crystal & symmetry & functional & calculated E$_{gap}$ [eV] & measured \\
\hline
SrCr$_4$Se$_8$ & R$\bar{3}$m, No. 166 & HSE06 & 0.00 & - \\
RbNa2MnBr6 & P1 & HSE06 & 1.05 & - \\
TiRhCuGa & F-43m & r2SCAN & 0.00 & - \\
Cr$_3$Mn$_2$Ga$_2$ & R$\bar{3}$m, No. 166 & HSE06 & 0.00 & - \\
AgAuTe$_2$ & C2/m, No. 12 & HSE06 & 0.00 & - \\
Cu$_4$GeS$_4$ & P2$_1$/c, No. 14 & HSE06 & 1.38 & - \\
Cs$_5$InBr$_6$ & C2/m, No. 12 & HSE06 & 4.53 & - \\
Ba$_2$PdO$_2$F$_2$ & I4/mmm, No. 139 & HSE06 & 0.38 & - \\
Tl$_4$CaPu$_3$O$_{12}$ & Im$\bar{3}$m, No. 229 & HSE06 & 1.97 & - \\
chalcopyrite silver gallium telluride & - & HSE06 & 1.24 & band gap 1.32 eV (chalcopyrite, 298 K, direct) \\
SrPdBr4 & I-4m2 & HSE06 & 2.19 & - \\
GeNbTe$_6$ & C2/m, No. 12 & HSE06 & 0.00 & - \\